Simulation summary

* clean a-Al2O3 slab, surface Al atom (bonded to 4 O; 2.4 Å below the adsorbate-free surface's top heavy atom) beside reacted SiCl4 (split into Cl2Si (on O) and 2 × Cl (on Al)), coverage 0.90 per nm²: r2SCAN ΔSCF on r2SCAN+rVV10 geometries (remark: its lab check passed, but had no case like this; one small patch, and a learned potential made the glass; other products may be lower) binding energy offset of the aluminum 2p3/2 photoemission peak from the substrate's own peak 0.62 eV, initial-state part of BE(Al 2p3/2) − BE(substrate Al 2p3/2) 0.55 eV, core-hole screening contribution to the Al 2p3/2 BE shift relative to the substrate signal 0.07 eV